With HSE06 ΔSCF on r2SCAN+rVV10 geometries, we obtain for a Cl atom (in Cl5Si2; bonded to Si; one of 5 alike) of reacted Si2Cl6 (split into Cl5Si2 (on O) and Cl (with no bond to the surface)) on amorphous HfO2 with 6.7 OH groups/nm² (adsorption density 0.84 nm⁻²) (remark: not checked against measurements; one small patch, and a learned potential made the glass; other products may be lower) a ΔE_B(Cl 2p3/2) relative to Si-bonded Cl in Si2Cl6 gas of -1.70 eV. Calculations on antipolar orthorhombic (Pbca) Hf0.5Zr0.5O2 with Sb on 12.5% of the cation sites and compensating vacancies on 3.12% of the O sites (stress-free, one quasi-random Hf14Zr14Sb4O62 cell) with DFT (LDA) (remark: not checked against measurements) yield an E − E_Pca2_1 of 9.7 meV per formula unit. With PBE0-D3(BJ), we obtain for gaseous Hf(CH2Ph)Cl3 a permanent dipole moment of 3.54 D, an ε_HOMO of -6.88 eV, a calculated HOMO-LUMO energy gap of 4.92 eV, a ZPVE of 318.0 kJ/mol, a S⦵(298 K) of 485 J/(mol K) and a harmonic IR peak position of the most intense band of 377 cm⁻¹. With PBEsol on r2SCAN geometries, we obtain for Ti on Ga's site at the I2 stacking fault on (0001) in GaN (space group P63mc) (charge +1) (remark: not checked against measurements) a dopant segregation energy at the site closest to the fault plane, taken from the side of the polar fault with the lower dopant energy, negative values meaning segregation is favored of 0.155 eV and a dopant segregation energy at the most favorable site near the fault, taken from the side of the polar fault with the lower dopant energy, negative values meaning segregation is favored of 0.011 eV. With PBEsol + Boltzmann transport with a constant mean free path, we obtain for LiGe (space group I41/a) (cell and coordinates from the r²SCAN meta-GGA) (remark: the same calculation in r2SCAN missed its lab check; a component's sign depends on the scattering that is assumed) an ordinary R_H at 295 K (H ∥ a, low-field limit, negative if electron-like) of -7.55 ×10⁻¹⁰ m³/C, a R_H (ordinary, B → 0, B ∥ c, T = 295 K, negative if electron-like) of -6.13 ×10⁻¹⁰ m³/C and a directionally averaged low-field Hall coefficient R_0 at T = 295 K of -7.08 ×10⁻¹⁰ m³/C. With PBEsol ΔSCF on HSE06+D3(BJ) geometries, we obtain for an O atom (bonded to 2 Hf at 1.92 to 1.97 Å with an angle of 136°; 6.6 Å into the amorphous HfO2 from the interface) in a stack of amorphous HfO2/monolayer MoS2 stack (remark: atoms' shifts narrowly missed their lab check; one small model of the interface) an O 1s core-level shift with respect to the mean binding energy in the a-HfO2 interior of -0.50 eV, an initial-state component of the oxygen 1s chemical shift from the mean peak position inside the amorphous HfO2 of -0.45 eV and a final-state term of ΔE_B(O 1s) relative to the mean line inside the a-HfO2 of -0.05 eV. Calculations on AlH3(N(CH3)3) adsorbed on Al-terminated θ-CuAl2(001) with rev-vdW-DF2 yield a shortest interfacial Al–Cu bond, adsorbate Al to surface Cu of 2.61 Å, a shortest Al-Al bond length at the adsorbate/surface interface of 2.65 Å, a shortest interfacial H–Al bond, adsorbate H to surface Al of 1.73 Å, an adsorbate Al–N bond length of 2.11 Å, an adsorbate C–N bond length of 1.48 Å and a d_max(Al-H) within the adsorbate of 1.82 Å. With DFT (r2SCAN), we obtain for a W interstitial in 4H-SiC (4H polytype, charge 0, atom: C with 4 Si at 1.87 to 2.02 Å and 1 W at 2.33 Å, 2.3 Å from the defect) a ground-state q_Bader(C) of -2.54 e and a Bader charge difference Δq of C (defective minus pristine crystal) of 0.19 e. Calculations on B incorporated on the Al sublattice in AlSb (1e20 neutral defects per cm³ at 300 K, in the relaxation time approximation) with r2SCAN + T-matrix and Boltzmann transport (remark: this method missed its lab check) yield a frequency at which the cumulative κ_L reaches 50% of its total of 1.3 THz and a phonon mean free path Λ corresponding to a normalized cumulative thermal conductivity of 50% of 440 nm. Calculations on wz-AlN:Ca,Hf with 25% Ca and 25% Hf as percentages of all cation sites (unstressed single-domain crystal, disorder represented by a single Al24Ca12Hf12N48 quasirandom cell) with r2SCAN+rVV10 (remark: not checked against measurements) yield a second-order elastic constant C11 of 229 GPa, a second-order elastic constant C12 of 132 GPa, a second-order elastic constant C13 of 109 GPa, a second-order elastic constant C33 of 149 GPa and a second-order elastic constant C44 of 78 GPa. With r2SCAN+rVV10, we obtain for a (111)-cut slab of cubic ZrO2 (P-43m) with 5 cationic layers and vacuum on both sides (at +1.5% biaxial strain, bare, held to its symmetry) (remark: not checked against measurements) a xx component of the bulk stress tensor at equal strain (x along the 7.33 Å in-plane cell vector, positive for tension) of 4.00 GPa, an in-plane stress perpendicular to the 7.33 Å cell edge in the bulk crystal at the same strain (tensile positive) of 4.00 GPa and a σ_12 magnitude for bulk material strained to match the film (axis 1 along the 7.33 Å cell edge, axis 2 in-plane) of 0.00 GPa. Calculations on fcc Ir(111) with an ordered adlayer of one H atom per primitive surface cell (primitive surface cell) with PBEsol+SOC + Boltzmann transport (remark: the same calculation in r2SCAN missed its lab check; the layer's order was imposed; the layer has no moiré or disorder to scatter from) yield a fraction of drift momentum lost in surface scattering, 1 - p (0 if specular) of 0.472 and a surface-scattering contribution to the resistivity–thickness product per surface, thick-film limit of 2.94 μΩ cm nm. Calculations on the gas-phase reaction HfCp2Cl2 + Si(OH)(NH2)3 → Hf(OSi(NH2)3)Cp2Cl + HCl (second reactant: a molecular model of a silanol on nitride; surface modeled: silicon nitride) with transition-state theory with Eckart tunneling on ωB97M-V//ωB97X-D3(BJ) (remark: not checked against measurements; overstated, as the saddle lies below the reactants) yield a common logarithm of the limiting high-pressure reaction probability per collision at 100 °C of -6.0, a common logarithm of the limiting high-pressure reaction probability per collision at 200 °C of -6.3, a common logarithm of the limiting high-pressure reaction probability per collision at 300 °C of -6.5 and a common logarithm of the limiting high-pressure reaction probability per collision at 400 °C of -6.6. Calculations on P on Ge's site in cristobalite-like GeSe2 (space group I-42d) (with the pure elements as reservoirs) with rev-vdW-DF2 with HSE06 band edges (remark: not checked against measurements) yield an energy of defect formation with the Fermi level at the gap centre of 1.11 eV and a preferred defect charge q with the electron chemical potential at mid-gap of 1 e. With PBEsol + non-self-consistent spin-orbit coupling on rescaled r2SCAN geometries, we obtain for a free-standing 1.9 nm thick (100) film of RuSi (space group Pm-3m) (13 atomic layers, both faces Si-terminated) a density of states at the Fermi level of 0.407 states/(eV atom). With hybrid DFT (HSE06), we obtain for vacant O site in amorphous In–Ga–Zn oxide (In:Ga:Zn = 2:3:1) (mean over sites, E_F = E_c, versus ½O2) (remark: a learned potential made the glass; not checked against measurements) a formation energy in charge state +2 of 3.40 eV. Calculations on the surface reaction CH3_ads → CH2_ads + H_ads on CoSi(100), Co/Si termination with rev-vdW-DF2 (remark: not checked against measurements) yield a reaction energy with each species adsorbed separately of 0.46 eV. Calculations on gaseous Fe(CO)2 (name: dicarbonyliron) with r2SCAN-D4//ωB97X-D3(BJ) yield an ionization energy (adiabatic) of 6.64 eV. Calculations on a substitutional H on an O site in amorphous gallium zinc oxide (Ga/Zn = 1/2) (site-averaged) with hybrid DFT (HSE06) (remark: a learned potential made the glass; not checked against measurements) yield a H incorporation energy per atom in the vacancy, referenced to H2 gas, charge 0 when empty and +1 when filled, Fermi level at the CBM (negative is favorable) of -0.05 eV and a H incorporation energy per atom in the vacancy, referenced to H2 gas, charge +2 when empty and +1 when filled, Fermi level at the CBM (negative is favorable) of -1.10 eV. With transition-state theory on optB88-vdW//r2SCAN+rVV10, we obtain for the reaction HfCpCl3 → Hf(C5H5)Cl2* + Cl* (HfCpCl3 = trichloro(cyclopentadienyl)hafnium) at a full inhibitor layer of butanethiol (bound by BuSH → C4H9* + S* + ½ H2; 2.7 per nm²), less one molecule per cell, on bare W(110) (1.48 nm² cell, gas at 10 Pa) (remark: not checked against measurements; the product can fall back, so it assumes a further step that takes 1 s; with estimated vibrations) a common logarithm of the net per-site reaction rate in s⁻¹ at 150 °C, competition from other reactions ignored of 0.5, a common logarithm of the net per-site reaction rate in s⁻¹ at 250 °C, competition from other reactions ignored of 0.3 and a common logarithm of the net per-site reaction rate in s⁻¹ at 350 °C, competition from other reactions ignored of -1.6. With LAK on r2SCAN geometries, we obtain for an O atom (bonded to 1 In, 1 Ga and 1 Zn; 2.93 Å from the defect) at an O vacancy holding two H (charge +2; as one H on metal and a hydroxyl; the missing O was bonded to 4 In; nearest metals In at 2.0 Å, In at 2.3 Å, In at 2.4 Å, In at 2.7 Å and In at 3.6 Å) in amorphous 2:1:1 indium-gallium-zinc oxide (remark: such values missed their lab check; a learned potential made the glass) a ¹⁷O quadrupolar coupling constant C_Q of 2.10 MHz. With PBE0-D3(BJ), we obtain for gaseous Ag(MeCp) a shortest Ag-C distance, centre to ligand of 2.156 Å, an upper end of the range of central Ag to ligand C distances of 3.507 Å, a q_IAO of the central Ag of 0.47 e and a Bader partial charge on the Ag centre of 0.34 e. Calculations on the reaction [C4H9S]* + HfCl4 → Cl* + [C4H9S]HfCl3 at a full inhibitor layer of butanethiol (bound by BuSH + OH* → C4H9S* + H2O; 4.1 per nm²) on amorphous MoO3 with 4.1 OH/nm² (model of the native oxide on Mo) (1.46 nm² periodic slab model) with rev-vdW-DF2//r2SCAN+rVV10 (remark: not checked against measurements; from a constrained structure, not a true saddle; one patch of a glass that a learned potential made; the products lie above the transition state) yield a transition-state level, with the zero of energy at the separated reactants of 0.75 eV. With ωB97M-V/SMD//B3LYP-D4, we obtain for the Si(NH2)3–H molecule in an aqueous medium (before the bond indicated by the dash is attacked) a WBI(Si–H_leaving) of 0.83, an intrinsic atomic orbital partial charge on the central silicon atom of 1.52 e, an IAO charge q(H) of the leaving atom of -0.24 e, an ε_HOMO of -9.310 eV and a LUMO eigenvalue (state may have diffuse character) of 1.067 eV. Calculations on [Ru(NH2OH)(H2O)5]³⁺(aq) (octahedral, doublet, ligand bound by 1 amine N, protonated at O on N; ligand, in any protonation state: hydroxylamine) with ωB97M-V/SMD//B3LYP-D4 with no outer waters yield a Ru charge in Knizia's intrinsic atomic orbital scheme of 1.40 e, a NH2OH ligand charge (IAO) of 0.35 e, an average IAO charge per water ligand of 0.25 e, a partial charge on the most positive H atom from intrinsic atomic orbital analysis of 0.459 e and an unpaired spin population on the Ru atom of 0.92. Calculations on the gas-phase reaction TaCl(NH2)4 → TaCl(NH2)3 + NH2 with PBE0-D3(BJ) yield a Ta-N bond length to the leaving ligand in the reactant of 1.985 Å, a Σ(Wiberg-Mayer bond orders) to the leaving ligand of 1.03, a relaxed force constant of the breaking bond of 341 N/m, a Bader charge of the leaving ligand in the reactant of -0.54 e and an electronic dissociation energy to unrelaxed fragments of 441 kJ/mol. With HISS, we obtain for a Ga dangling bond (backed by three N) near the interface of SiO2 on the polar faces of GaN (0.7 Å into the GaN from interface 1, the Ga face, (0001), of GaN against SiO2, total charge 0, reaction: among the atoms of Ga• + HF, a step that breaks N-Ga, Ga-F and O-H and forms Ga-H, Ga-F and Ga-O) (remark: one path at one site in one model; a more direct path may be much lower; more than one step, with one saddle converged; not checked against measurements) an apparent activation energy relative to the separated neutral dangling bond and gas-phase HF of 0.67 eV. Calculations on the reaction MoH2Cp2* → MoHCp2* + H* on Si-terminated tetragonal MoSi2(112) with harmonic transition-state theory on RPBE//rev-vdW-DF2 yield a log₁₀ of the forward rate constant k_f (s⁻¹) at 200 °C of 7.6, a log₁₀ of the forward rate constant k_f (s⁻¹) at 300 °C of 8.5, a log₁₀ of the forward rate constant k_f (s⁻¹) at 400 °C of 9.2, a common logarithm of the rate constant of the back reaction in s⁻¹ per site, at 300 °C and unit coverages of 4.4 and a log10 of the reactive sticking probability at 300 °C of -8.6. With r2SCAN+rVV10, we obtain for a 4-atom Ti cluster on CH3-terminated Si(111), with one CH3 per top-layer Si atom (most stable three-dimensional or standing geometry) a shortest Ti-Ti internuclear distance in the cluster of 2.46 Å, a min. distance to a surface hydrogen atom of 2.15 Å, a total Hirshfeld spin moment of the cluster of 5.4 μB and a cluster adhesion energy referenced to the unrelaxed gas-phase cluster in its supported shape (positive means bound) of 1.09 eV. Calculations on an O atom (bonded to 2 In and 1 Zn; 3.80 Å from the defect) at interstitial H (charge -1; as a hydroxyl; nearest metals In at 2.6 Å, Zn at 2.7 Å, In at 2.7 Å, In at 2.7 Å and In at 2.8 Å) in amorphous In-Ga-Zn oxide (In:Ga:Zn = 2:1:2) with DFT (r2SCAN) (remark: not checked against measurements; a learned potential made the glass; it may ionize in a larger cell; metals trap two of the electrons, and in HSE06 such forms are almost never as stable as charge +1; includes a lasting rearrangement of the glass; without the cell's charged background, about 0.2 eV higher per unit of positive charge; with the core hole its sign may differ) yield an initial-state chemical shift of the O 1s binding energy from its mean in the defect-free film of -0.89 eV and an O 1s binding energy shift in the initial-state approximation, relative to the same atom without the defect of -0.39 eV. Calculations on aqueous [Ga(C6H4O2)(H2O)4]⁺ (octahedral, singlet, ligand bound by 2 phenolic O; ligand, in any protonation state: catecholate) with B3LYP-D4/C-PCM with no outer waters yield a highest harmonic vibrational frequency of 3800 cm⁻¹. With DFT (r2SCAN), we obtain for an O atom (bonded to 3 In and 2 Zn; to 2 In and 2 Zn without the defect; 3.73 Å from the defect) at an O vacancy (charge 0; the missing O was bonded to 4 In; nearest metals In at 1.9 Å, In at 2.1 Å, In at 2.2 Å, In at 2.4 Å and Zn at 3.5 Å) in amorphous In-Zn oxide (In:Zn = 1:1) (remark: not checked against measurements; a learned potential made the glass; it may ionize in a larger cell; with the core hole its sign may differ) an initial-state chemical shift of the O 1s binding energy from its mean in the defect-free film of -0.16 eV and an O 1s binding energy shift in the initial-state approximation, relative to the same atom without the defect of 0.14 eV.